{"formula": "CoWP", "sg": "Pnma", "case": "at 6 GPa", "xc": "r2SCAN meta-GGA", "volume [Å³ per atom]": 11.7}
{"formula": "Nb₃WNi₄Si₄", "sg": "Pm", "case": "-1.6% biaxial strain parallel to (001)", "xc": "PET-MAD-S 1.6 (machine-learned potential)", "energy relative to the unstrained cell [meV/atom]": 7.730, "mean in-plane stress, positive in tension [GPa]": -6.043}
{"formula": "Cr3Si-type Nb₃Os", "observed": "a = 5.136 Å (arc-melted, annealed and quenched), density 11.59 g/cm³", "xc": "DFT (PBE)", "lattice constant a [Å]": 5.154, "density [g/cm³]": 11.38, "mean distance to the nearest neighbour [Å]": 2.653}
{"formula": "NiAl₇", "sg": "I4/mmm", "case": "+3.6% biaxial strain parallel to (001)", "xc": "PET-OMAD-S (machine-learned potential)", "lowest optical phonon at the zone centre (negative if imaginary) [cm⁻¹]": 20.02}
{"formula": "SnSi₇C₈", "sg": "Pm", "xc": "PET-OMAD-S (machine-learned potential)", "volume [Å³ per atom]": 11.0}
{"formula": "InN", "xc": "PBE+D3(BJ)", "lowest optical phonon at the zone centre (negative if imaginary) [cm⁻¹]": 82.29}
{"formula": "FeNbSe₄", "sg": "P2/m", "xc": "rev-vdW-DF2", "lattice constant a [Å]": 5.730, "lattice constant b [Å]": 3.427, "lattice constant c [Å]": 6.209, "density [g/cm³]": 6.330, "mean distance to the nearest neighbour [Å]": 2.460, "β of the conventional cell [°]": 90.94}
{"formula": "AlAs", "observed": "smallest direct gap 2.9 eV (300 K)", "xc": "GLLB-SC", "calculated smallest direct gap [eV]": 3.136}